Relaxed structures from a DFT study of interstitial F at the ⟨100⟩ edge dislocation in Ta (Im-3m)

They can include metastable forms and reference structures, such as a clean host or a free molecule. Learned potentials proposed many of the starting structures, and made any amorphous part.

The defect in the perfect supercell (FTa252), relaxed in PBEsol with the first 36 atoms held:
253
Lattice="22.9729 0 0 11.4865 20.8855 0 0 0 9.2825" pbc="T T T"
Ta 11.487 2.321 0
Ta 9.846 4.641 0
Ta 8.205 6.962 0
Ta 11.487 6.962 0
Ta 6.564 9.283 0
Ta 16.409 9.283 0
Ta 21.332 11.603 0
Ta 24.614 11.603 0
Ta 22.973 13.924 0
Ta 11.487 4.641 2.321
Ta 9.846 6.962 2.321
Ta 13.127 6.962 2.321
Ta 18.05 9.283 2.321
Ta 27.896 9.283 2.321
Ta 19.691 11.603 2.321
Ta 22.973 11.603 2.321
Ta 21.332 13.924 2.321
Ta 22.973 16.244 2.321
Ta 11.487 2.321 4.641
Ta 9.846 4.641 4.641
Ta 8.205 6.962 4.641
Ta 11.487 6.962 4.641
Ta 6.564 9.283 4.641
Ta 16.409 9.283 4.641
Ta 21.332 11.603 4.641
Ta 24.614 11.603 4.641
Ta 22.973 13.924 4.641
Ta 11.487 4.641 6.962
Ta 9.846 6.962 6.962
Ta 13.127 6.962 6.962
Ta 18.05 9.283 6.962
Ta 27.896 9.283 6.962
Ta 19.691 11.603 6.962
Ta 22.973 11.603 6.962
Ta 21.332 13.924 6.962
Ta 22.973 16.244 6.962
Ta 6.564 -0.001 0
Ta 9.845 0 0
Ta 13.127 0 0
Ta 16.409 -0.001 -0.001
Ta 13.125 4.642 0
Ta 14.767 6.961 -0.001
Ta 9.845 9.28 0.002
Ta 13.127 9.279 0.001
Ta 8.2 11.598 0.005
Ta 11.488 11.594 0.005
Ta 14.772 11.597 0.007
Ta 18.053 11.601 0.005
Ta 27.892 11.602 0.004
Ta 9.844 13.912 0.013
Ta 13.129 13.91 0.012
Ta 16.416 13.92 0.009
Ta 19.697 13.921 0.004
Ta 26.249 13.922 0.003
Ta 29.529 13.919 0.007
Ta 11.488 16.229 0.035
Ta 14.783 16.232 0.01
Ta 18.057 16.246 0.005
Ta 21.333 16.246 0.001
Ta 24.612 16.246 0.001
Ta 27.887 16.245 0.003
Ta 31.16 16.233 0.006
Ta 16.398 18.564 0.005
Ta 19.691 18.566 0.002
Ta 22.973 18.566 0
Ta 26.255 18.568 0
Ta 29.543 18.563 0.003
F 11.487 19.725 1.161
Ta 1.69 0.038 2.345
Ta 4.916 0.002 2.318
Ta 11.486 -0.001 2.321
Ta 14.768 0 2.319
Ta 18.06 0.001 2.316
Ta 21.283 0.035 2.338
Ta 3.298 2.333 2.315
Ta 6.572 2.32 2.318
Ta 9.847 2.319 2.32
Ta 13.127 2.319 2.32
Ta 16.402 2.32 2.316
Ta 19.676 2.334 2.311
Ta 22.971 2.337 2.287
Ta 4.93 4.646 2.314
Ta 8.21 4.643 2.318
Ta 14.762 4.644 2.317
Ta 18.042 4.646 2.312
Ta 21.33 4.655 2.309
Ta 24.616 4.654 2.308
Ta 6.567 6.963 2.317
Ta 16.405 6.964 2.316
Ta 19.686 6.968 2.314
Ta 22.972 6.971 2.315
Ta 26.259 6.968 2.315
Ta 8.204 9.28 2.322
Ta 11.486 9.276 2.326
Ta 14.768 9.28 2.322
Ta 21.332 9.286 2.32
Ta 24.615 9.286 2.319
Ta 6.559 11.6 2.325
Ta 9.845 11.589 2.325
Ta 13.127 11.589 2.325
Ta 16.415 11.599 2.325
Ta 26.254 11.605 2.322
Ta 8.193 13.904 2.339
Ta 11.487 13.885 2.344
Ta 14.778 13.905 2.338
Ta 18.056 13.922 2.324
Ta 24.612 13.923 2.322
Ta 27.888 13.924 2.324
Ta 16.418 16.241 2.329
Ta 19.694 16.246 2.324
Ta 26.251 16.246 2.322
Ta 29.526 16.242 2.328
Ta 14.77 18.552 2.338
Ta 18.049 18.566 2.322
Ta 21.332 18.565 2.321
Ta 24.614 18.566 2.321
Ta 27.894 18.566 2.321
Ta 31.174 18.552 2.334
Ta 19.69 20.883 2.321
Ta 9.807 16.167 2.353
Ta 13.165 16.167 2.356
Ta 11.489 18.267 2.612
Ta 3.301 0.013 4.633
Ta 6.57 0.002 4.638
Ta 9.845 -0.001 4.64
Ta 13.127 0 4.64
Ta 16.403 0.002 4.636
Ta 19.673 0.013 4.63
Ta 1.653 2.329 4.598
Ta 4.94 2.332 4.638
Ta 8.211 2.321 4.64
Ta 14.763 2.321 4.639
Ta 18.032 2.332 4.633
Ta 21.318 2.327 4.593
Ta 6.572 4.645 4.635
Ta 13.125 4.642 4.64
Ta 16.4 4.646 4.633
Ta 22.972 4.644 4.628
Ta 3.293 4.652 4.628
Ta 19.679 4.653 4.626
Ta 4.929 6.967 4.634
Ta 14.765 6.962 4.639
Ta 18.043 6.967 4.633
Ta 21.331 6.967 4.631
Ta 24.615 6.967 4.631
Ta 9.844 9.276 4.646
Ta 13.129 9.277 4.646
Ta 19.689 9.286 4.639
Ta 22.973 9.287 4.638
Ta 26.256 9.284 4.639
Ta 8.201 11.597 4.65
Ta 18.054 11.602 4.644
Ta 27.892 11.601 4.645
Ta 19.695 13.924 4.643
Ta 26.25 13.922 4.644
Ta 18.06 16.243 4.647
Ta 21.334 16.245 4.641
Ta 24.611 16.246 4.641
Ta 27.884 16.242 4.644
Ta 16.418 18.56 4.648
Ta 19.691 18.565 4.64
Ta 22.973 18.566 4.641
Ta 26.252 18.565 4.639
Ta 29.528 18.561 4.645
Ta 11.485 20.883 4.616
Ta 11.486 11.585 4.652
Ta 14.773 11.596 4.651
Ta 9.835 13.895 4.667
Ta 13.139 13.891 4.667
Ta 16.421 13.917 4.654
Ta 29.524 13.918 4.653
Ta 11.487 16.194 4.701
Ta 14.786 16.217 4.672
Ta 31.159 16.22 4.67
Ta 13.165 18.541 4.711
Ta 32.784 18.544 4.706
Ta 1.675 0.021 6.897
Ta 21.294 0.025 6.893
Ta 3.299 2.345 6.934
Ta 19.672 2.349 6.931
Ta 22.971 2.372 6.903
Ta 18.037 4.649 6.949
Ta 21.32 4.675 6.936
Ta 24.624 4.67 6.936
Ta 4.931 0.005 6.958
Ta 8.207 0 6.964
Ta 11.486 -0.001 6.962
Ta 14.768 0 6.963
Ta 18.041 0.006 6.956
Ta 6.576 2.323 6.959
Ta 9.848 2.32 6.962
Ta 13.125 2.32 6.962
Ta 16.399 2.323 6.957
Ta 4.935 4.647 6.951
Ta 8.209 4.644 6.96
Ta 14.764 4.641 6.959
Ta 6.567 6.964 6.96
Ta 16.404 6.964 6.959
Ta 19.686 6.97 6.953
Ta 22.973 6.981 6.951
Ta 26.258 6.968 6.953
Ta 8.204 9.281 6.964
Ta 11.486 9.278 6.966
Ta 14.77 9.28 6.964
Ta 21.33 9.289 6.957
Ta 24.615 9.288 6.958
Ta 6.557 11.598 6.97
Ta 9.845 11.599 6.972
Ta 13.129 11.598 6.972
Ta 16.415 11.598 6.97
Ta 26.252 11.601 6.963
Ta 8.194 13.914 6.976
Ta 11.487 13.922 6.976
Ta 14.779 13.912 6.977
Ta 18.058 13.92 6.97
Ta 24.611 13.923 6.963
Ta 27.887 13.919 6.968
Ta 9.832 16.237 7.006
Ta 13.141 16.238 7.01
Ta 16.426 16.233 6.97
Ta 19.696 16.245 6.964
Ta 26.248 16.243 6.963
Ta 29.518 16.233 6.966
Ta 11.487 18.568 6.988
Ta 14.786 18.553 6.972
Ta 18.056 18.564 6.968
Ta 21.332 18.565 6.963
Ta 24.614 18.566 6.963
Ta 27.889 18.564 6.965
Ta 31.158 18.553 6.971
Ta 22.969 0.299 8.991
Ta 21.294 2.398 9.246
Ta 3.284 0.013 9.27
Ta 19.689 0.014 9.266
Ta 4.933 2.323 9.275
Ta 8.208 2.319 9.281
Ta 14.765 2.319 9.28
Ta 18.04 2.325 9.274
Ta 1.678 2.398 9.251
Ta 6.571 4.642 9.28
Ta 16.403 4.643 9.279
Ta 3.293 4.661 9.265
Ta 19.681 4.661 9.266
Ta 22.972 4.681 9.259
Ta 4.928 6.965 9.278
Ta 18.044 6.967 9.278
Ta 21.331 6.977 9.278
Ta 24.614 6.976 9.278
Ta 19.69 9.286 9.281
Ta 22.973 9.29 9.278
Ta 26.255 9.285 9.281
Ta 13.176 18.53 9.265
Ta 32.769 18.528 9.26

The defect in the perfect supercell (FTa252), relaxed in PBEsol with the first 28 atoms held:
253
Lattice="22.9729 0 0 11.4865 20.8855 0 0 0 9.2825" pbc="T T T"
Ta 9.846 4.641 0
Ta 8.205 6.962 0
Ta 11.487 6.962 0
Ta 26.255 9.283 0
Ta 18.05 11.603 0
Ta 21.332 11.603 0
Ta 19.691 13.924 0
Ta 8.205 4.641 2.321
Ta 6.564 6.962 2.321
Ta 9.846 6.962 2.321
Ta 14.768 9.283 2.321
Ta 19.691 11.603 2.321
Ta 22.973 11.603 2.321
Ta 21.332 13.924 2.321
Ta 9.846 4.641 4.641
Ta 8.205 6.962 4.641
Ta 11.487 6.962 4.641
Ta 26.255 9.283 4.641
Ta 18.05 11.603 4.641
Ta 21.332 11.603 4.641
Ta 19.691 13.924 4.641
Ta 8.205 4.641 6.962
Ta 6.564 6.962 6.962
Ta 9.846 6.962 6.962
Ta 14.768 9.283 6.962
Ta 19.691 11.603 6.962
Ta 22.973 11.603 6.962
Ta 21.332 13.924 6.962
Ta 6.563 9.277 0.004
Ta 9.848 9.276 0.005
Ta 13.129 9.283 0.001
Ta 8.205 11.584 0.011
Ta 11.492 11.596 0.01
Ta 14.774 11.602 0.004
Ta 24.611 11.601 0.002
Ta 27.893 11.597 0.009
Ta 9.858 13.891 0.026
Ta 13.141 13.917 0.014
Ta 16.415 13.924 0.003
Ta 22.969 13.922 0.002
Ta 26.243 13.918 0.011
Ta 29.527 13.895 0.026
Ta 11.506 16.217 0.032
Ta 14.779 16.243 0.006
Ta 18.054 16.245 0.001
Ta 21.33 16.246 0
Ta 24.603 16.242 0.003
Ta 27.879 16.22 0.028
Ta 13.137 18.559 0.006
Ta 19.692 18.566 0
Ta 26.247 18.561 0.004
Ta 31.18 16.193 0.059
Ta 29.504 18.545 0.065
Ta 32.857 18.54 0.07
Ta 1.65 0.005 2.317
Ta 4.926 0 2.323
Ta 8.206 -0.001 2.321
Ta 11.487 0 2.322
Ta 14.761 0.006 2.314
Ta 18.014 0.024 2.251
Ta 21.368 0.021 2.256
Ta 3.295 2.323 2.317
Ta 6.567 2.319 2.32
Ta 9.844 2.32 2.32
Ta 13.119 2.322 2.315
Ta 16.392 2.348 2.29
Ta 22.992 2.345 2.292
Ta 19.691 2.372 2.261
Ta 4.929 4.643 2.318
Ta 11.484 4.641 2.318
Ta 14.757 4.648 2.308
Ta 24.628 4.647 2.309
Ta 18.04 4.674 2.295
Ta 21.344 4.67 2.295
Ta 13.125 6.963 2.319
Ta 16.405 6.97 2.311
Ta 19.692 6.981 2.31
Ta 22.977 6.968 2.311
Ta 26.259 6.964 2.317
Ta 8.205 9.278 2.325
Ta 11.49 9.279 2.324
Ta 18.049 9.289 2.316
Ta 21.334 9.289 2.316
Ta 24.614 9.282 2.319
Ta 27.895 9.281 2.323
Ta 6.564 11.598 2.331
Ta 9.848 11.598 2.331
Ta 13.135 11.598 2.33
Ta 16.413 11.603 2.323
Ta 26.249 11.598 2.328
Ta 8.207 13.921 2.334
Ta 11.499 13.912 2.337
Ta 14.778 13.919 2.33
Ta 18.054 13.924 2.323
Ta 24.606 13.92 2.327
Ta 27.886 13.913 2.334
Ta 13.146 16.233 2.329
Ta 16.416 16.245 2.323
Ta 19.692 16.246 2.323
Ta 22.968 16.244 2.322
Ta 26.238 16.233 2.324
Ta 11.506 18.553 2.331
Ta 14.775 18.564 2.327
Ta 18.051 18.566 2.322
Ta 21.334 18.566 2.322
Ta 24.609 18.564 2.324
Ta 27.877 18.552 2.329
Ta 31.179 18.567 2.346
Ta 9.861 16.238 2.369
Ta 29.525 16.237 2.365
Ta 19.69 0.298 4.35
Ta 3.284 -0.001 4.641
Ta 6.564 -0.001 4.641
Ta 9.846 0 4.641
Ta 13.129 -0.001 4.641
Ta 16.408 0.013 4.624
Ta 22.976 0.014 4.629
Ta 1.652 2.323 4.633
Ta 4.927 2.319 4.639
Ta 8.206 2.32 4.641
Ta 11.485 2.319 4.638
Ta 14.76 2.324 4.633
Ta 18.014 2.398 4.606
Ta 21.371 2.399 4.609
Ta 3.29 4.642 4.638
Ta 6.566 4.642 4.64
Ta 13.122 4.643 4.638
Ta 16.401 4.66 4.624
Ta 19.691 4.681 4.618
Ta 22.985 4.662 4.623
Ta 4.924 6.96 4.639
Ta 14.764 6.966 4.637
Ta 18.051 6.977 4.637
Ta 21.333 6.976 4.637
Ta 24.62 6.965 4.636
Ta 6.563 9.28 4.643
Ta 9.846 9.279 4.643
Ta 13.13 9.28 4.644
Ta 16.409 9.285 4.64
Ta 19.692 9.29 4.636
Ta 22.974 9.285 4.639
Ta 8.207 11.594 4.647
Ta 11.492 11.596 4.648
Ta 14.773 11.601 4.647
Ta 24.611 11.602 4.645
Ta 27.892 11.597 4.647
Ta 16.417 13.921 4.646
Ta 22.968 13.922 4.644
Ta 26.248 13.919 4.648
Ta 14.776 16.245 4.646
Ta 18.052 16.247 4.643
Ta 21.331 16.246 4.643
Ta 24.607 16.245 4.644
Ta 27.88 16.233 4.647
Ta 29.487 18.527 4.617
Ta 32.868 18.53 4.624
Ta 13.118 18.564 4.646
Ta 16.41 18.566 4.644
Ta 19.692 18.566 4.642
Ta 22.975 18.568 4.641
Ta 26.263 18.563 4.644
Ta 9.848 13.91 4.653
Ta 13.136 13.919 4.65
Ta 29.536 13.912 4.654
Ta 11.502 16.231 4.651
Ta 31.18 16.228 4.676
F 31.18 19.726 5.802
Ta 19.69 2.337 6.928
Ta 21.335 4.653 6.949
Ta 1.635 0.002 6.959
Ta 8.205 -0.001 6.961
Ta 11.488 -0.001 6.96
Ta 14.78 0.001 6.957
Ta 18.002 0.036 6.98
Ta 21.382 0.037 6.985
Ta 3.291 2.32 6.958
Ta 6.567 2.319 6.961
Ta 9.846 2.319 6.96
Ta 13.121 2.32 6.957
Ta 16.396 2.334 6.952
Ta 22.991 2.333 6.955
Ta 4.929 4.643 6.959
Ta 11.481 4.644 6.958
Ta 14.762 4.645 6.954
Ta 24.623 4.646 6.954
Ta 18.05 4.655 6.95
Ta 13.125 6.964 6.957
Ta 16.406 6.969 6.955
Ta 19.691 6.971 6.956
Ta 22.978 6.968 6.956
Ta 26.259 6.963 6.957
Ta 8.205 9.275 6.967
Ta 11.488 9.279 6.964
Ta 18.05 9.286 6.96
Ta 21.333 9.285 6.959
Ta 24.615 9.284 6.96
Ta 27.896 9.281 6.963
Ta 6.565 11.589 6.966
Ta 9.847 11.588 6.967
Ta 13.134 11.598 6.967
Ta 16.411 11.605 6.963
Ta 26.25 11.6 6.966
Ta 8.207 13.884 6.985
Ta 11.498 13.904 6.979
Ta 14.776 13.922 6.966
Ta 18.053 13.924 6.963
Ta 24.607 13.923 6.965
Ta 27.886 13.904 6.98
Ta 9.885 16.167 6.998
Ta 13.138 16.241 6.971
Ta 16.413 16.246 6.965
Ta 19.692 16.245 6.963
Ta 22.97 16.246 6.964
Ta 26.245 16.242 6.969
Ta 29.5 16.167 6.994
Ta 11.489 18.552 6.979
Ta 14.769 18.566 6.963
Ta 18.051 18.565 6.962
Ta 21.333 18.566 6.962
Ta 24.614 18.566 6.962
Ta 27.893 18.552 6.974
Ta 16.409 20.883 6.962
Ta 31.183 18.267 7.253
Ta 18.038 2.327 9.235
Ta 21.346 2.328 9.238
Ta 0.021 0.013 9.274
Ta 3.289 0.002 9.279
Ta 6.564 -0.001 9.281
Ta 9.847 -0.001 9.281
Ta 13.123 0.002 9.277
Ta 16.393 0.013 9.272
Ta 1.66 2.332 9.278
Ta 4.93 2.322 9.281
Ta 8.206 2.319 9.28
Ta 11.482 2.32 9.28
Ta 14.752 2.332 9.274
Ta 3.292 4.646 9.276
Ta 6.567 4.641 9.281
Ta 13.12 4.646 9.274
Ta 19.691 4.644 9.269
Ta 16.399 4.653 9.267
Ta 22.985 4.652 9.268
Ta 4.926 6.964 9.281
Ta 14.763 6.967 9.274
Ta 18.049 6.967 9.272
Ta 21.333 6.967 9.272
Ta 24.621 6.967 9.274
Ta 16.408 9.285 9.28
Ta 19.692 9.287 9.279
Ta 22.975 9.285 9.279
Ta 16.41 18.565 9.281
Ta 22.972 18.565 9.281
Ta 31.178 20.883 9.257
